Relaxed structures from a DFT study of an adlayer of MeCp on Rh(100)

They can include metastable forms and reference structures, such as a clean host or a free molecule. Learned potentials proposed many of the starting structures, and made any amorphous part.

A slab (C30H35Rh125), relaxed in rev-vdW-DF2 with the first 75 atoms held:
190
Lattice="13.4753 0 0 0 13.4753 0 0 0 25" pbc="T T F"
Rh 0 0 6
Rh 2.695 0 6
Rh 5.39 0 6
Rh 8.085 0 6
Rh 10.78 0 6
Rh 0 2.695 6
Rh 2.695 2.695 6
Rh 5.39 2.695 6
Rh 8.085 2.695 6
Rh 10.78 2.695 6
Rh 0 5.39 6
Rh 2.695 5.39 6
Rh 5.39 5.39 6
Rh 8.085 5.39 6
Rh 10.78 5.39 6
Rh 0 8.085 6
Rh 2.695 8.085 6
Rh 5.39 8.085 6
Rh 8.085 8.085 6
Rh 10.78 8.085 6
Rh 0 10.78 6
Rh 2.695 10.78 6
Rh 5.39 10.78 6
Rh 8.085 10.78 6
Rh 10.78 10.78 6
Rh 1.348 1.348 7.906
Rh 4.043 1.348 7.906
Rh 6.738 1.348 7.906
Rh 9.433 1.348 7.906
Rh 12.128 1.348 7.906
Rh 1.348 4.043 7.906
Rh 4.043 4.043 7.906
Rh 6.738 4.043 7.906
Rh 9.433 4.043 7.906
Rh 12.128 4.043 7.906
Rh 1.348 6.738 7.906
Rh 4.043 6.738 7.906
Rh 6.738 6.738 7.906
Rh 9.433 6.738 7.906
Rh 12.128 6.738 7.906
Rh 1.348 9.433 7.906
Rh 4.043 9.433 7.906
Rh 6.738 9.433 7.906
Rh 9.433 9.433 7.906
Rh 12.128 9.433 7.906
Rh 1.348 12.128 7.906
Rh 4.043 12.128 7.906
Rh 6.738 12.128 7.906
Rh 9.433 12.128 7.906
Rh 12.128 12.128 7.906
Rh 0 0 9.811
Rh 2.695 0 9.811
Rh 5.39 0 9.811
Rh 8.085 0 9.811
Rh 10.78 0 9.811
Rh 0 2.695 9.811
Rh 2.695 2.695 9.811
Rh 5.39 2.695 9.811
Rh 8.085 2.695 9.811
Rh 10.78 2.695 9.811
Rh 0 5.39 9.811
Rh 2.695 5.39 9.811
Rh 5.39 5.39 9.811
Rh 8.085 5.39 9.811
Rh 10.78 5.39 9.811
Rh 0 8.085 9.811
Rh 2.695 8.085 9.811
Rh 5.39 8.085 9.811
Rh 8.085 8.085 9.811
Rh 10.78 8.085 9.811
Rh 0 10.78 9.811
Rh 2.695 10.78 9.811
Rh 5.39 10.78 9.811
Rh 8.085 10.78 9.811
Rh 10.78 10.78 9.811
Rh 4.046 1.343 11.742
Rh 6.738 1.344 11.739
Rh 9.418 1.333 11.738
Rh 1.358 1.352 11.708
Rh 12.134 1.351 11.733
Rh 1.348 4.04 11.739
Rh 4.028 4.028 11.738
Rh 6.743 4.046 11.733
Rh 9.443 4.047 11.708
Rh 12.131 4.038 11.742
Rh 1.353 6.741 11.733
Rh 4.053 6.742 11.708
Rh 6.741 6.733 11.742
Rh 9.434 6.735 11.739
Rh 12.113 6.723 11.738
Rh 1.351 9.428 11.742
Rh 4.043 9.43 11.739
Rh 6.723 9.418 11.738
Rh 9.439 9.436 11.733
Rh 12.138 9.437 11.709
Rh 1.333 12.113 11.738
Rh 4.048 12.131 11.733
Rh 6.748 12.132 11.708
Rh 9.436 12.123 11.742
Rh 12.129 12.125 11.739
Rh 10.787 0.008 13.541
Rh 5.397 2.703 13.541
Rh 0.006 5.398 13.541
Rh 8.091 8.093 13.541
Rh 2.702 10.788 13.541
Rh 0.017 0.024 13.585
Rh 0.003 2.689 13.608
Rh 8.102 2.72 13.586
Rh 10.756 2.693 13.585
Rh 2.711 5.415 13.586
Rh 5.365 5.388 13.585
Rh 8.088 5.385 13.607
Rh 2.698 8.08 13.608
Rh 10.797 8.11 13.586
Rh 13.451 8.083 13.585
Rh 5.407 10.805 13.586
Rh 8.061 10.778 13.584
Rh 10.783 10.775 13.608
Rh 2.671 13.473 13.584
Rh 5.393 13.47 13.607
Rh 2.723 2.683 13.661
Rh 10.808 5.378 13.661
Rh 5.418 8.073 13.661
Rh 0.028 10.768 13.661
Rh 8.113 13.463 13.661
C 0.646 0.517 15.556
C 2.132 0.497 15.574
C 0.227 1.929 15.602
C 1.423 2.746 15.65
C 8.731 3.213 15.556
C 10.217 3.193 15.574
C 8.312 4.625 15.602
C 9.508 5.441 15.65
C 3.34 5.907 15.556
C 4.826 5.889 15.574
C 2.92 7.319 15.603
C 4.115 8.136 15.649
C 11.425 8.603 15.556
C 12.912 8.584 15.574
C 11.006 10.015 15.603
C 12.201 10.832 15.65
C 6.036 11.298 15.556
C 7.522 11.278 15.574
C 5.618 12.71 15.602
C 6.814 0.051 15.65
C 2.602 1.902 15.684
C 10.687 4.598 15.683
C 5.295 7.294 15.683
C 13.381 9.989 15.683
C 7.993 12.683 15.684
H 6.811 1.077 16.015
H 4.746 1.897 16.016
H 1.42 3.771 16.015
H 12.83 4.59 16.016
H 9.505 6.467 16.014
H 7.438 7.286 16.02
H 4.111 9.162 16.013
H 2.048 9.974 16.022
H 12.198 11.857 16.014
H 10.136 12.678 16.014
H 12.782 2.225 16.106
H 7.391 4.921 16.106
H 1.998 7.613 16.106
H 10.085 10.31 16.107
H 4.697 13.006 16.106
H 10.719 2.419 16.169
H 8.186 2.483 16.166
H 5.33 5.115 16.169
H 2.797 5.176 16.166
H 13.415 7.81 16.169
H 10.882 7.872 16.166
H 8.025 10.504 16.169
H 5.492 10.568 16.166
H 2.635 13.199 16.169
H 0.102 13.262 16.165
C 3.821 2.263 16.493
C 11.906 4.958 16.493
C 6.513 7.655 16.494
C 1.123 10.35 16.493
C 9.212 13.044 16.492
H 9.307 0.656 16.606
H 3.917 3.351 16.607
H 12.003 6.045 16.605
H 6.61 8.743 16.603
H 1.225 11.437 16.599
H 3.756 1.816 17.503
H 11.84 4.513 17.504
H 6.444 7.213 17.506
H 1.052 9.911 17.507
H 9.148 12.597 17.503

A slab (C30H35Rh125), relaxed in rev-vdW-DF2 with the first 75 atoms held:
190
Lattice="13.4753 0 0 0 13.4753 0 0 0 25" pbc="T T F"
Rh 0 0 6
Rh 2.695 0 6
Rh 5.39 0 6
Rh 8.085 0 6
Rh 10.78 0 6
Rh 0 2.695 6
Rh 2.695 2.695 6
Rh 5.39 2.695 6
Rh 8.085 2.695 6
Rh 10.78 2.695 6
Rh 0 5.39 6
Rh 2.695 5.39 6
Rh 5.39 5.39 6
Rh 8.085 5.39 6
Rh 10.78 5.39 6
Rh 0 8.085 6
Rh 2.695 8.085 6
Rh 5.39 8.085 6
Rh 8.085 8.085 6
Rh 10.78 8.085 6
Rh 0 10.78 6
Rh 2.695 10.78 6
Rh 5.39 10.78 6
Rh 8.085 10.78 6
Rh 10.78 10.78 6
Rh 1.348 1.348 7.906
Rh 4.043 1.348 7.906
Rh 6.738 1.348 7.906
Rh 9.433 1.348 7.906
Rh 12.128 1.348 7.906
Rh 1.348 4.043 7.906
Rh 4.043 4.043 7.906
Rh 6.738 4.043 7.906
Rh 9.433 4.043 7.906
Rh 12.128 4.043 7.906
Rh 1.348 6.738 7.906
Rh 4.043 6.738 7.906
Rh 6.738 6.738 7.906
Rh 9.433 6.738 7.906
Rh 12.128 6.738 7.906
Rh 1.348 9.433 7.906
Rh 4.043 9.433 7.906
Rh 6.738 9.433 7.906
Rh 9.433 9.433 7.906
Rh 12.128 9.433 7.906
Rh 1.348 12.128 7.906
Rh 4.043 12.128 7.906
Rh 6.738 12.128 7.906
Rh 9.433 12.128 7.906
Rh 12.128 12.128 7.906
Rh 0 0 9.811
Rh 2.695 0 9.811
Rh 5.39 0 9.811
Rh 8.085 0 9.811
Rh 10.78 0 9.811
Rh 0 2.695 9.811
Rh 2.695 2.695 9.811
Rh 5.39 2.695 9.811
Rh 8.085 2.695 9.811
Rh 10.78 2.695 9.811
Rh 0 5.39 9.811
Rh 2.695 5.39 9.811
Rh 5.39 5.39 9.811
Rh 8.085 5.39 9.811
Rh 10.78 5.39 9.811
Rh 0 8.085 9.811
Rh 2.695 8.085 9.811
Rh 5.39 8.085 9.811
Rh 8.085 8.085 9.811
Rh 10.78 8.085 9.811
Rh 0 10.78 9.811
Rh 2.695 10.78 9.811
Rh 5.39 10.78 9.811
Rh 8.085 10.78 9.811
Rh 10.78 10.78 9.811
Rh 4.046 1.341 11.742
Rh 6.737 1.336 11.735
Rh 9.423 1.334 11.731
Rh 1.354 1.354 11.709
Rh 12.134 1.356 11.73
Rh 1.346 4.046 11.741
Rh 4.027 4.03 11.733
Rh 6.739 4.046 11.729
Rh 9.45 4.051 11.712
Rh 1.349 6.744 11.737
Rh 4.052 6.742 11.706
Rh 6.741 6.732 11.742
Rh 1.348 9.43 11.743
Rh 4.039 9.429 11.737
Rh 6.722 9.413 11.738
Rh 9.434 9.43 11.731
Rh 12.139 9.435 11.709
Rh 1.33 12.114 11.738
Rh 4.045 12.131 11.732
Rh 6.742 12.13 11.707
Rh 9.424 12.127 11.73
Rh 12.13 12.132 11.729
Rh 12.132 4.044 11.754
Rh 9.439 6.721 11.754
Rh 12.11 6.717 11.75
Rh 10.782 0 13.531
Rh 5.397 2.703 13.534
Rh 8.093 8.081 13.549
Rh 2.699 10.79 13.541
Rh 0.013 0.032 13.587
Rh 2.667 0.004 13.586
Rh 0.008 2.707 13.621
Rh 2.723 2.68 13.643
Rh 8.091 2.71 13.56
Rh 10.763 2.667 13.572
Rh 0.002 5.407 13.552
Rh 2.715 5.415 13.585
Rh 5.368 5.386 13.581
Rh 8.107 5.356 13.606
Rh 2.697 8.077 13.608
Rh 10.799 8.121 13.584
Rh 13.453 8.096 13.592
Rh 5.401 10.798 13.579
Rh 8.057 10.773 13.579
Rh 10.784 10.782 13.565
Rh 5.387 13.472 13.618
Rh 5.417 8.072 13.658
Rh 0.027 10.794 13.68
Rh 8.11 13.45 13.661
Rh 10.779 5.41 13.759
C 8.645 3.163 15.537
C 11.45 8.748 15.513
C 6.753 0.02 15.644
C 0.638 0.524 15.56
C 2.122 0.545 15.564
C 0.179 1.921 15.616
C 1.346 2.775 15.646
C 10.087 2.826 15.561
C 10.832 4.075 15.641
C 8.539 4.642 15.579
C 3.36 5.894 15.557
C 4.847 5.88 15.574
C 2.934 7.303 15.602
C 12.928 8.651 15.576
C 11.088 10.172 15.565
C 6.011 11.257 15.555
C 7.497 11.257 15.565
C 5.572 12.661 15.605
C 2.555 1.963 15.666
C 5.309 7.286 15.681
C 4.127 8.124 15.651
C 13.455 10.031 15.719
C 12.325 10.926 15.661
C 7.948 12.667 15.678
C 9.907 5.179 15.777
H 7.459 7.319 15.947
H 6.739 1.041 16.021
H 10.453 1.916 16.043
H 1.314 3.805 16
H 11.846 4.132 16.037
H 4.119 9.148 16.018
H 2.133 9.992 15.972
H 12.344 11.95 16.024
H 10.095 12.846 16.024
H 4.672 1.874 16.098
H 12.719 2.186 16.11
H 7.94 2.577 16.14
H 2.011 7.593 16.104
H 10.851 8.049 16.086
H 10.184 10.495 16.085
H 4.643 12.944 16.1
H 5.367 5.108 16.157
H 7.722 5.078 16.166
H 2.815 5.159 16.159
H 13.372 7.839 16.17
H 5.479 10.516 16.161
H 8.016 10.49 16.157
H 0.13 13.257 16.183
H 2.645 13.27 16.172
C 3.754 2.327 16.505
H 3.91 3.411 16.549
C 6.54 7.651 16.466
C 1.228 10.347 16.496
C 9.133 13.03 16.538
H 6.617 8.735 16.614
H 1.338 11.428 16.648
H 9.098 0.614 16.821
H 9.479 7.038 16.834
C 10.107 6.141 16.917
H 11.161 6.43 17.036
H 3.618 1.957 17.54
H 6.519 7.169 17.463
H 1.196 9.861 17.49
H 9.124 12.434 17.469
H 9.804 5.622 17.846

A slab (C30H35Rh125), relaxed in rev-vdW-DF2 with the first 75 atoms held:
190
Lattice="13.4753 0 0 0 13.4753 0 0 0 25" pbc="T T F"
Rh 0 0 6
Rh 2.695 0 6
Rh 5.39 0 6
Rh 8.085 0 6
Rh 10.78 0 6
Rh 0 2.695 6
Rh 2.695 2.695 6
Rh 5.39 2.695 6
Rh 8.085 2.695 6
Rh 10.78 2.695 6
Rh 0 5.39 6
Rh 2.695 5.39 6
Rh 5.39 5.39 6
Rh 8.085 5.39 6
Rh 10.78 5.39 6
Rh 0 8.085 6
Rh 2.695 8.085 6
Rh 5.39 8.085 6
Rh 8.085 8.085 6
Rh 10.78 8.085 6
Rh 0 10.78 6
Rh 2.695 10.78 6
Rh 5.39 10.78 6
Rh 8.085 10.78 6
Rh 10.78 10.78 6
Rh 1.348 1.348 7.906
Rh 4.043 1.348 7.906
Rh 6.738 1.348 7.906
Rh 9.433 1.348 7.906
Rh 12.128 1.348 7.906
Rh 1.348 4.043 7.906
Rh 4.043 4.043 7.906
Rh 6.738 4.043 7.906
Rh 9.433 4.043 7.906
Rh 12.128 4.043 7.906
Rh 1.348 6.738 7.906
Rh 4.043 6.738 7.906
Rh 6.738 6.738 7.906
Rh 9.433 6.738 7.906
Rh 12.128 6.738 7.906
Rh 1.348 9.433 7.906
Rh 4.043 9.433 7.906
Rh 6.738 9.433 7.906
Rh 9.433 9.433 7.906
Rh 12.128 9.433 7.906
Rh 1.348 12.128 7.906
Rh 4.043 12.128 7.906
Rh 6.738 12.128 7.906
Rh 9.433 12.128 7.906
Rh 12.128 12.128 7.906
Rh 0 0 9.811
Rh 2.695 0 9.811
Rh 5.39 0 9.811
Rh 8.085 0 9.811
Rh 10.78 0 9.811
Rh 0 2.695 9.811
Rh 2.695 2.695 9.811
Rh 5.39 2.695 9.811
Rh 8.085 2.695 9.811
Rh 10.78 2.695 9.811
Rh 0 5.39 9.811
Rh 2.695 5.39 9.811
Rh 5.39 5.39 9.811
Rh 8.085 5.39 9.811
Rh 10.78 5.39 9.811
Rh 0 8.085 9.811
Rh 2.695 8.085 9.811
Rh 5.39 8.085 9.811
Rh 8.085 8.085 9.811
Rh 10.78 8.085 9.811
Rh 0 10.78 9.811
Rh 2.695 10.78 9.811
Rh 5.39 10.78 9.811
Rh 8.085 10.78 9.811
Rh 10.78 10.78 9.811
Rh 1.341 1.363 11.744
Rh 4.031 1.353 11.712
Rh 6.733 1.355 11.733
Rh 9.445 1.364 11.736
Rh 12.126 1.351 11.739
Rh 1.347 4.035 11.735
Rh 12.122 4.038 11.71
Rh 9.427 4.05 11.748
Rh 1.349 6.739 11.736
Rh 4.042 6.74 11.738
Rh 6.732 6.731 11.707
Rh 9.433 6.735 11.73
Rh 12.146 6.751 11.738
Rh 1.339 9.429 11.711
Rh 4.036 9.429 11.732
Rh 6.753 9.446 11.734
Rh 9.436 9.438 11.735
Rh 12.126 9.439 11.741
Rh 1.36 12.145 11.736
Rh 4.038 12.127 11.731
Rh 6.743 12.124 11.731
Rh 9.425 12.124 11.706
Rh 12.121 12.124 11.733
Rh 4.059 4.044 11.753
Rh 6.728 4.042 11.75
Rh 8.077 2.687 13.545
Rh 2.693 5.384 13.538
Rh 10.778 8.078 13.539
Rh 5.383 10.778 13.541
Rh 13.467 13.464 13.537
Rh 5.374 0.008 13.551
Rh 8.104 0.002 13.578
Rh 0.002 2.687 13.627
Rh 2.731 2.706 13.608
Rh 10.756 2.715 13.646
Rh 5.369 5.416 13.644
Rh 8.094 5.395 13.614
Rh 10.818 5.39 13.591
Rh 13.471 5.361 13.584
Rh 2.693 8.084 13.604
Rh 5.42 8.095 13.58
Rh 8.081 8.073 13.572
Rh 0.021 10.781 13.586
Rh 2.678 10.754 13.59
Rh 10.777 10.788 13.613
Rh 10.758 13.455 13.585
Rh 5.392 2.65 13.668
Rh 13.448 8.095 13.661
Rh 8.056 10.794 13.655
Rh 2.671 13.464 13.656
C 4.946 0.504 15.54
C 4.837 1.99 15.641
C 3.373 2.298 15.602
C 13.333 3.458 15.627
C 11.407 4.857 15.565
C 12.892 4.862 15.565
C 6.772 5.416 15.607
C 5.567 6.239 15.643
C 7.943 6.262 15.596
C 6.013 7.651 15.565
C 7.496 7.66 15.56
C 1.268 8.022 15.644
C 2.458 8.849 15.593
C 0.541 10.265 15.574
C 2.025 10.255 15.553
C 9.377 10.745 15.645
C 10.551 11.591 15.602
C 8.611 12.974 15.572
C 10.097 12.99 15.556
C 3.595 13.426 15.642
C 2.646 1.026 15.66
C 12.159 2.618 15.651
C 10.957 3.443 15.665
C 0.083 8.857 15.685
C 8.175 11.558 15.679
H 1.624 0.938 16.031
H 12.177 1.587 16.004
H 6.801 4.392 15.957
H 1.284 6.995 16.004
H 11.422 8.888 16.04
H 9.408 9.721 16.012
H 6.019 11.393 15.966
H 5.757 0.031 16.103
H 0.795 3.176 16.11
H 8.879 5.978 16.077
H 3.382 8.572 16.101
H 11.481 11.316 16.101
H 3.419 12.443 16.066
H 8.078 0.259 16.159
H 10.627 0.263 16.155
H 3 3.16 16.168
H 8.863 3.622 16.155
H 10.89 5.611 16.174
H 13.417 5.607 16.173
H 3.492 6.486 16.172
H 5.485 8.409 16.158
H 8.03 8.404 16.158
H 0.042 11.039 16.174
H 2.55 10.971 16.192
H 4.083 4.838 16.386
H 9.545 2.023 16.509
C 9.761 3.099 16.515
C 4.362 5.892 16.482
C 12.344 8.492 16.497
C 6.966 11.164 16.492
H 12.23 7.404 16.583
H 6.717 2.346 16.682
H 6.965 10.089 16.709
C 5.638 2.515 16.822
H 5.468 3.574 17.036
H 4.565 6.105 17.55
H 12.428 8.911 17.518
H 6.96 11.706 17.456
H 9.94 3.407 17.564
H 5.331 1.954 17.726

A slab (C30H35Rh125), relaxed in rev-vdW-DF2 with the first 75 atoms held:
190
Lattice="13.4753 0 0 0 13.4753 0 0 0 25" pbc="T T F"
Rh 0 0 6
Rh 2.695 0 6
Rh 5.39 0 6
Rh 8.085 0 6
Rh 10.78 0 6
Rh 0 2.695 6
Rh 2.695 2.695 6
Rh 5.39 2.695 6
Rh 8.085 2.695 6
Rh 10.78 2.695 6
Rh 0 5.39 6
Rh 2.695 5.39 6
Rh 5.39 5.39 6
Rh 8.085 5.39 6
Rh 10.78 5.39 6
Rh 0 8.085 6
Rh 2.695 8.085 6
Rh 5.39 8.085 6
Rh 8.085 8.085 6
Rh 10.78 8.085 6
Rh 0 10.78 6
Rh 2.695 10.78 6
Rh 5.39 10.78 6
Rh 8.085 10.78 6
Rh 10.78 10.78 6
Rh 1.348 1.348 7.906
Rh 4.043 1.348 7.906
Rh 6.738 1.348 7.906
Rh 9.433 1.348 7.906
Rh 12.128 1.348 7.906
Rh 1.348 4.043 7.906
Rh 4.043 4.043 7.906
Rh 6.738 4.043 7.906
Rh 9.433 4.043 7.906
Rh 12.128 4.043 7.906
Rh 1.348 6.738 7.906
Rh 4.043 6.738 7.906
Rh 6.738 6.738 7.906
Rh 9.433 6.738 7.906
Rh 12.128 6.738 7.906
Rh 1.348 9.433 7.906
Rh 4.043 9.433 7.906
Rh 6.738 9.433 7.906
Rh 9.433 9.433 7.906
Rh 12.128 9.433 7.906
Rh 1.348 12.128 7.906
Rh 4.043 12.128 7.906
Rh 6.738 12.128 7.906
Rh 9.433 12.128 7.906
Rh 12.128 12.128 7.906
Rh 0 0 9.811
Rh 2.695 0 9.811
Rh 5.39 0 9.811
Rh 8.085 0 9.811
Rh 10.78 0 9.811
Rh 0 2.695 9.811
Rh 2.695 2.695 9.811
Rh 5.39 2.695 9.811
Rh 8.085 2.695 9.811
Rh 10.78 2.695 9.811
Rh 0 5.39 9.811
Rh 2.695 5.39 9.811
Rh 5.39 5.39 9.811
Rh 8.085 5.39 9.811
Rh 10.78 5.39 9.811
Rh 0 8.085 9.811
Rh 2.695 8.085 9.811
Rh 5.39 8.085 9.811
Rh 8.085 8.085 9.811
Rh 10.78 8.085 9.811
Rh 0 10.78 9.811
Rh 2.695 10.78 9.811
Rh 5.39 10.78 9.811
Rh 8.085 10.78 9.811
Rh 10.78 10.78 9.811
Rh 6.729 1.344 11.743
Rh 9.439 1.349 11.731
Rh 12.123 1.349 11.732
Rh 1.348 1.356 11.723
Rh 4.054 1.362 11.707
Rh 1.353 4.045 11.726
Rh 9.428 4.04 11.74
Rh 12.118 4.048 11.715
Rh 1.339 6.743 11.724
Rh 4.053 6.734 11.738
Rh 6.73 6.723 11.707
Rh 9.444 6.712 11.74
Rh 12.126 6.737 11.741
Rh 1.337 9.447 11.702
Rh 4.044 9.436 11.727
Rh 6.743 9.437 11.731
Rh 9.434 9.432 11.736
Rh 1.345 12.125 11.737
Rh 4.042 12.13 11.733
Rh 6.742 12.13 11.737
Rh 9.443 12.116 11.709
Rh 12.139 12.112 11.749
Rh 6.72 4.026 11.761
Rh 4.067 4.061 11.756
Rh 12.119 9.447 11.752
Rh 0.009 0.013 13.542
Rh 8.088 2.676 13.548
Rh 2.682 5.404 13.541
Rh 10.772 8.077 13.539
Rh 5.389 10.782 13.538
Rh 2.703 0.034 13.568
Rh 2.694 2.696 13.572
Rh 10.782 2.693 13.607
Rh 13.454 2.712 13.584
Rh 0.002 5.369 13.587
Rh 8.071 5.395 13.585
Rh 0.016 8.087 13.592
Rh 2.674 8.107 13.556
Rh 5.413 8.095 13.588
Rh 8.065 8.053 13.571
Rh 2.711 10.759 13.605
Rh 8.071 10.8 13.612
Rh 5.359 13.469 13.607
Rh 8.124 13.453 13.585
Rh 10.777 13.458 13.58
Rh 5.417 2.675 13.694
Rh 5.349 5.414 13.713
Rh 10.787 5.413 13.686
Rh 0.022 10.809 13.656
Rh 10.777 10.753 13.668
C 3.206 0.608 15.54
C 7.458 7.54 15.534
C 2.193 8.693 15.527
C 8.731 12.864 15.537
C 4.68 0.414 15.594
C 2.959 2.062 15.569
C 4.254 2.722 15.645
C 11.525 2.966 15.591
C 12.95 3.342 15.552
C 13.012 4.827 15.582
C 7.754 6.094 15.564
C 5.979 7.681 15.593
C 0.765 8.343 15.583
C 2.314 10.173 15.617
C 0.93 10.698 15.65
C 8.42 11.41 15.63
C 10.202 13.02 15.571
C 5.309 1.742 15.732
C 10.744 4.187 15.664
C 11.622 5.336 15.709
C 6.485 5.386 15.667
C 0.011 9.584 15.651
C 9.715 10.71 15.665
C 10.78 11.677 15.661
C 5.399 6.33 15.752
H 7.457 2.151 15.988
H 4.349 3.731 16.027
H 9.723 4.184 16.042
H 3.246 5.946 16.016
H 11.661 7.488 15.973
H 12.465 9.624 16.02
H 8.128 0.069 16.143
H 11.207 2.069 16.123
H 2.1 2.475 16.104
H 6.432 4.379 16.065
H 8.623 5.733 16.115
H 0.436 7.44 16.099
H 2.906 8.103 16.106
H 8.088 8.214 16.128
H 9.811 9.695 16.056
H 11.766 11.52 16.093
H 0.705 11.664 16.111
H 2.541 13.431 16.119
H 10.645 0.352 16.16
H 0.185 2.764 16.154
H 0.337 5.304 16.165
H 5.54 8.511 16.158
H 5.087 13.052 16.169
H 4.349 10.32 16.329
H 6.354 11.471 16.251
C 11.31 6.582 16.498
C 6.543 1.946 16.581
C 4.173 6.09 16.606
H 7.15 9.921 16.588
C 3.346 10.683 16.597
C 7.301 11.005 16.559
H 3.383 11.774 16.647
H 10.232 6.699 16.664
H 6.731 1.051 17.194
H 4.307 5.202 17.24
H 6.4 2.786 17.279
H 4.016 6.941 17.288
H 11.805 6.545 17.486
H 3.106 10.307 17.612
H 7.529 11.343 17.59

A slab (C36H42Rh125), relaxed in rev-vdW-DF2 with the first 75 atoms held:
203
Lattice="13.4753 0 0 0 13.4753 0 0 0 25" pbc="T T F"
Rh 0 0 6
Rh 2.695 0 6
Rh 5.39 0 6
Rh 8.085 0 6
Rh 10.78 0 6
Rh 0 2.695 6
Rh 2.695 2.695 6
Rh 5.39 2.695 6
Rh 8.085 2.695 6
Rh 10.78 2.695 6
Rh 0 5.39 6
Rh 2.695 5.39 6
Rh 5.39 5.39 6
Rh 8.085 5.39 6
Rh 10.78 5.39 6
Rh 0 8.085 6
Rh 2.695 8.085 6
Rh 5.39 8.085 6
Rh 8.085 8.085 6
Rh 10.78 8.085 6
Rh 0 10.78 6
Rh 2.695 10.78 6
Rh 5.39 10.78 6
Rh 8.085 10.78 6
Rh 10.78 10.78 6
Rh 1.348 1.348 7.906
Rh 4.043 1.348 7.906
Rh 6.738 1.348 7.906
Rh 9.433 1.348 7.906
Rh 12.128 1.348 7.906
Rh 1.348 4.043 7.906
Rh 4.043 4.043 7.906
Rh 6.738 4.043 7.906
Rh 9.433 4.043 7.906
Rh 12.128 4.043 7.906
Rh 1.348 6.738 7.906
Rh 4.043 6.738 7.906
Rh 6.738 6.738 7.906
Rh 9.433 6.738 7.906
Rh 12.128 6.738 7.906
Rh 1.348 9.433 7.906
Rh 4.043 9.433 7.906
Rh 6.738 9.433 7.906
Rh 9.433 9.433 7.906
Rh 12.128 9.433 7.906
Rh 1.348 12.128 7.906
Rh 4.043 12.128 7.906
Rh 6.738 12.128 7.906
Rh 9.433 12.128 7.906
Rh 12.128 12.128 7.906
Rh 0 0 9.811
Rh 2.695 0 9.811
Rh 5.39 0 9.811
Rh 8.085 0 9.811
Rh 10.78 0 9.811
Rh 0 2.695 9.811
Rh 2.695 2.695 9.811
Rh 5.39 2.695 9.811
Rh 8.085 2.695 9.811
Rh 10.78 2.695 9.811
Rh 0 5.39 9.811
Rh 2.695 5.39 9.811
Rh 5.39 5.39 9.811
Rh 8.085 5.39 9.811
Rh 10.78 5.39 9.811
Rh 0 8.085 9.811
Rh 2.695 8.085 9.811
Rh 5.39 8.085 9.811
Rh 8.085 8.085 9.811
Rh 10.78 8.085 9.811
Rh 0 10.78 9.811
Rh 2.695 10.78 9.811
Rh 5.39 10.78 9.811
Rh 8.085 10.78 9.811
Rh 10.78 10.78 9.811
Rh 1.359 1.336 11.72
Rh 4.075 1.317 11.741
Rh 12.143 1.346 11.729
Rh 6.738 1.359 11.743
Rh 9.452 1.364 11.746
Rh 1.345 4.038 11.718
Rh 4.039 4.027 11.711
Rh 6.732 4.042 11.703
Rh 9.428 4.044 11.733
Rh 12.135 4.056 11.7
Rh 1.329 6.724 11.728
Rh 4.046 6.73 11.727
Rh 6.73 6.762 11.743
Rh 9.422 6.763 11.746
Rh 12.109 6.752 11.74
Rh 1.342 9.417 11.73
Rh 4.045 9.436 11.728
Rh 12.113 9.428 11.732
Rh 1.367 12.116 11.731
Rh 6.715 12.118 11.722
Rh 9.45 12.144 11.718
Rh 12.135 12.13 11.702
Rh 6.721 9.437 11.765
Rh 9.432 9.448 11.76
Rh 4.075 12.109 11.768
Rh 2.721 0.001 13.538
Rh 8.134 0.027 13.521
Rh 2.699 2.665 13.531
Rh 2.689 5.351 13.505
Rh 8.054 5.381 13.545
Rh 13.431 8.082 13.533
Rh 10.821 0.028 13.612
Rh 0.002 2.703 13.565
Rh 5.383 2.712 13.592
Rh 10.814 2.731 13.568
Rh 5.354 5.401 13.625
Rh 10.796 5.377 13.562
Rh 5.334 8.107 13.592
Rh 8.063 8.058 13.63
Rh 2.685 10.736 13.574
Rh 0.03 10.785 13.594
Rh 8.084 10.845 13.562
Rh 10.799 10.803 13.59
Rh 0.065 13.474 13.6
Rh 8.044 2.756 13.671
Rh 0.026 5.4 13.687
Rh 2.607 7.997 13.683
Rh 10.739 8.09 13.661
Rh 5.415 13.465 13.677
Rh 5.378 10.742 13.931
H 10.013 9.721 15.38
C 11.416 3.313 15.518
C 11.226 4.778 15.55
C 7.537 4.897 15.522
C 2.815 9.992 15.54
C 12.02 11.008 15.527
C 7.941 11.604 15.535
C 11.137 12.168 15.52
C 8.104 13.064 15.534
C 11.973 13.364 15.548
C 6.779 0.171 15.565
C 12.872 3.065 15.568
C 5.864 3.205 15.59
C 7.358 3.421 15.627
C 6.224 5.529 15.619
C 4.712 8.533 15.584
C 9.831 8.666 15.626
C 4.286 9.952 15.612
C 13.385 11.481 15.588
C 13.389 12.956 15.64
C 0.078 4.353 15.717
C 5.22 4.515 15.651
C 12.555 5.385 15.672
C 3.483 7.74 15.68
C 2.333 8.608 15.715
H 7.597 8.99 15.697
C 6.502 11.332 15.685
C 5.774 12.63 15.726
H 6.618 1.177 15.902
C 8.434 8.306 15.886
H 0.169 8.591 15.863
H 8.948 0.099 16.001
H 11.63 0.803 16.031
H 4.206 4.64 16.03
H 6.095 6.538 15.987
H 3.475 6.713 16.043
H 11.756 10.082 16.031
H 1.383 1.045 16.15
H 13.256 2.208 16.121
H 10.746 2.671 16.102
H 2.075 3.641 16.091
H 10.38 5.223 16.078
H 8.373 5.348 16.066
H 12.686 6.379 16.088
H 2.34 10.778 16.135
H 8.624 10.977 16.12
H 10.194 12.133 16.052
H 5.404 2.411 16.19
H 5.58 8.268 16.201
H 0.635 10.926 16.177
H 1.88 5.393 16.338
H 3.674 12.405 16.265
H 6.311 10.571 16.443
C 1.385 4.422 16.455
C 1.065 8.298 16.451
H 4.626 10.525 16.471
C 0.909 0.147 16.572
H 4.349 0.527 16.575
C 10.619 7.966 16.599
C 4.578 12.927 16.598
H 0.988 7.229 16.679
H 11.699 8.043 16.714
H 8.267 1.773 16.825
C 8.127 2.858 16.82
H 1.717 12.918 16.811
H 9.116 3.329 16.889
C 8.444 7.439 17.003
C 9.775 7.212 17.425
H 1.032 8.856 17.406
H 0.42 0.42 17.526
H 1.212 4.249 17.535
H 7.564 7.054 17.52
H 4.783 12.642 17.649
H 7.58 3.122 17.747
H 9.864 5.318 18.475
C 10.198 6.363 18.585
H 11.292 6.353 18.692
H 9.77 6.736 19.53
